Computed values

Formula  Symmetry  Case  Method  Remark  Result
gaseous TiH3(SH)⁺  -  doublet, rearranged, cation of: trihydrido(sulfanyl)titanium  ωB97X-D3(BJ)  -  zero-point energy 0.807 eV; lowest vibrational frequency in the harmonic approximation 146 1/cm; ω_max (harmonic) 4067 1/cm
polar orthorhombic (Pca21) HfO2 with Ce on 12.5% of the cation sites  -  (111) film at 0% biaxial strain, one quasi-random Hf28Ce4O64 cell  r2SCAN meta-GGA  not checked against measurements  average low-frequency dielectric constant at constant strain 24.4; static dielectric constant normal to the film at fixed strain 24.4; orientationally averaged ε∞ 5.01; εa at fixed strain (static, long axis) 21.3; low-frequency dielectric constant along [010], clamped cell 26.1; clamped static relative permittivity along the polar axis c 25.7
Si(100)-(2×1) with 0.5 ML OH and 0.5 ML H (one of each on every dimer, OH all on one side of the row)  -  band of the Si-H stretch of SiH bonded to three Si (one mode per cell) at the reacting site after the step O-H* + HfCl4 → O-HfCl3* + HCl, simulation cell of 1.2 nm²  r²SCAN+rVV10  not checked against measurements; this method's intensities are noisy on Si and Ge, and weak ones by twofold or more; the product may have lower forms  infrared intensity per cell for polarization perpendicular to the surface 6.2 km/mol
corundum (Al₂O₃)  -  C_Al defect, charge +2, spin 1/2, about C1 symmetry, nucleus: O with 3 Al at 1.86 to 2.02 Å, with the most spin  PBEsol on HSE06 geometries  -  a_iso(¹⁷O) -24.0 MHz; oxygen-17 anisotropic hyperfine constant b, defined by A∥ = a + 2b -83.0 MHz; CQ(¹⁷O) -7.50 MHz; net spin within the atom's Voronoi cell 0.539 electrons
H2O adsorbed on Al-terminated γ-TiAl(110)  -  -  detailed balance with unit sticking on optB88-vdW//rev-vdW-DF2  the same calculation in rev-vdW-DF2 missed its lab check on binding energies  log10 k_des (s⁻¹) at 200 °C 9.5; log10 k_des (s⁻¹) at 300 °C 10.3; log10 k_des (s⁻¹) at 400 °C 10.9
clean monoclinic HfO₂(1̄11) surface  -  C atom (in C5H7O2; bonded to 3 H and C; one of 2 alike) of reacted acetylacetone (enol) (split into C5H7O2 (on Hf) and H (on O)), surface coverage 0.76 nm⁻²  r²SCAN ΔSCF on r²SCAN+rVV10 geometries  its lab check passed, but had no case like this; other products may be lower  binding energy Eb of the carbon 1s level with respect to the vacuum level of the surface without adsorbates (calibrated to one measured line) 290.25 eV
one Sb atom on free-standing monolayer 1T-SnS2 with one S vacancy in the upper face  -  -  r²SCAN+rVV10  not checked against measurements  through-layer migration barrier for an atom landing on the upper face, relative to its landing site 2.37 eV; Ea for penetration of the sheet from below, from the landing site 1.63 eV
monoclinic (P21/c) Hf0.5Zr0.5O2 with Al on 18.8% of the cation sites and compensating vacancies on 4.69% of the O sites  -  stress-free, one quasi-random Hf13Zr13Al6O61 cell  HSE06 hybrid DFT  not checked against measurements  theoretical Eg (counting any defect levels) 5.55 eV
amorphous In-Ga-Zn oxide (In:Ga:Zn = 4:1:1)  -  Ga atom (bonded to 4 O; 2.24 Å from the defect) at interstitial H (charge -1; as H on metal; nearest metals Zn at 1.7 Å, In at 2.1 Å, Ga at 2.2 Å, In at 3.2 Å and In at 3.7 Å)  HSE06 on r²SCAN geometries  such values missed their lab check; a learned potential made the glass; usually not the lowest form at this charge; includes a lasting rearrangement of the glass  C_Q (e²qQ/h) of ⁷¹Ga -19.2 MHz
β-Si₃N₄  -  O_N-P_Si, charge 0, on the N site with 3 Si at 1.73 Å, atom: P with 3 N at 1.73 to 1.77 Å, part of the defect  HSE06 ΔSCF on r²SCAN geometries  such values missed their lab check, which had only other elements  P 2p core-level shift with respect to P_Si in the +1 charge state -2.95 eV
CoH(PF2)(PF3)2 adsorbed on Al/Co-terminated CoAl(110)  -  -  optB88-vdW//rev-vdW-DF2  the same calculation in rev-vdW-DF2 missed its lab check; the program warned about an electronic state; some starts fell apart, so it may be short-lived  formation energy ΔEf with respect to solid cobalt and gaseous HF, PH₃ and H₂ -8.40 eV
TiN  Fm3̄m  -  r2SCAN meta-GGA  not checked against measurements  bulk ballistic conductance per unit area along [111] at 300 K 1.32 ×10¹⁵ S/m²